At the HSE06 hybrid DFT level, the (001) surface of RbMnO4 (Pnma) (7.6 Å film) shows an electron affinity (EA) of 4.8 eV. At the HSE06 hybrid DFT level, the (100) Ge3Sn surface (C2) (10.4 Å film, hydrogen-capped) shows an electron affinity (EA) of 3.5 eV. At the HISS level, the (100) AgTbTe2 surface (P-42_1m) (3.5 Å film) (remark: not the ground state) shows an electron affinity (EA) of 3.9 eV. According to HSEsol, the (100) GeO6ScTa surface (P4_2nm) (4.6 Å film) has an electron affinity (EA) of 3.7 eV. At the r2SCAN meta-GGA level, the (100) BaF5IPb2 surface (P4/nmm) (6.0 Å film) shows an electron affinity (EA) of 3.1 eV. According to r2SCAN+D3(BJ), the (100) HgNa2Se4Sn surface (I-4) (16.8 Å film) has an electron affinity (EA) of 4.2 eV. At the optB88-vdW level, the (010) CaO3 surface (Aea2) (9.1 Å film) shows an electron affinity (EA) of 2.1 eV. According to HSE06 hybrid DFT, the (001) surface of AgNiO2 (silver nickel oxide) (C2/c) (9.9 Å film) (remark: doubtful) has an electron affinity (EA) of 4.7 eV. According to r2SCAN+D4, the (100) Cl2Fr4O surface (I4/mmm) (5.8 Å film) has an electron affinity (EA) of 0.9 eV. According to DFT (PBEsol), the (100) surface of KSnH (Ama2) (9.3 Å film) has an electron affinity (EA) of 2.9 eV. According to HISS, the (100) BaSe4TiZn surface (P4/nbm) (12.2 Å film) has an electron affinity (EA) of 3.7 eV. According to HSE06 hybrid DFT, the (001) GeHfO8Sn2 surface (Immm) (10.0 Å film) has an electron affinity (EA) of 5.4 eV. At the HSE06 hybrid DFT level, the (010) BaBi2O6 surface (Fddd) (6.1 Å film) shows an electron affinity (EA) of 4.5 eV. At the HSE06 hybrid DFT level, the (001) surface of WInO4 (P21/c) (10.6 Å film) shows an electron affinity (EA) of 4.4 eV. According to DFT-LDA, the (100) Ag2I4Te surface (I4/m) (12.0 Å film) has an electron affinity (EA) of 5.2 eV. At the WC level, a (110) thin film of PbZrF6 (lead hexafluorozirconate) (about 9 Å thick) shows an electron affinity (EA) of 3.2 eV. At the r2SCAN meta-GGA level, In substituting for Nb in a sheet of NbOBr2 (1 in 8) shows an electron affinity (EA) of 5.2 eV. At the r2SCAN+rVV10 level, a sheet of PbCdSn2S4 (Pm) (2 layers) (remark: doubtful) shows an electron affinity (EA) of 2.9 eV. According to r2SCAN meta-GGA, the (100) Cd5SSe4 surface (I-4m2) (6.4 Å film) has an electron affinity (EA) of 4.0 eV. According to DFT (PBEsol), the (010) Al3As2P surface (Imm2) (11.9 Å film) has an electron affinity (EA) of 4.5 eV. According to HSE06+D3(BJ), a free-standing 2D crystal of HfSeTe (P2_1/m) (2 layers) (remark: doubtful: this k-mesh is coarse for a metal) has an electron affinity (EA) of 4.8 eV. At the TM level, the (010) Cu2Se3Te surface (Cc) (17.1 Å film) shows an electron affinity (EA) of 4.5 eV. According to HISS, a free-standing 2D crystal of Cl2Se2Zr has an electron affinity (EA) of 4.1 eV. According to r2SCAN+D3(BJ), a free-standing 2D crystal of At3In (C2/m) (1 layer) has an electron affinity (EA) of 4.4 eV. According to r2SCAN+rVV10, the (010) KLi2Sb surface (Pmmn) (14.0 Å film) has an electron affinity (EA) of 1.8 eV. According to HSE06 hybrid DFT, the (010) AlInN3Sc surface (C2/c) (14.0 Å film) has an electron affinity (EA) of 4.4 eV. According to HSE06+D3, a free-standing 2D crystal of AsCaClZn (R-3m) (2 layers) has an electron affinity (EA) of 3.5 eV. At the DFT-LDA level, a sheet of Cu2TeCl6 (R-3) (2 layers) shows an electron affinity (EA) of 4.6 eV. At the r2SCAN meta-GGA level, the (101) surface of CaCl2 (P42/mnm) (6.9 Å film) shows an electron affinity (EA) of 1.9 eV. At the DFT (PBEsol) level, the (11-20) CdGa2HfO6 surface (P-3m1) (6.8 Å film) shows an electron affinity (EA) of 4.0 eV. At the TASK level, the (010) Cd2HgSSe2 surface (Cmc2_1) (3.7 Å film) shows an electron affinity (EA) of 3.2 eV. According to WC, the (100) surface of Mg2Cd3Te5 (Imm2) (9.2 Å film) has an electron affinity (EA) of 3.5 eV.